Computed values

tetradymite Bi2Te2S (applied [11-20]–[0001] shear of +1.2%) was studied in rev-vdW-DF2, where its energy relative to the unstrained cell equals 0.291 meV/atom and its shear stress equals 0.239 GPa.